DFT results

[r2SCAN] AsNb3P5Ta3 (Cm): ΔH_mix relative to TaNbP2 (Cm) and TaNbAs2 (Cm) = 5.895 meV per atom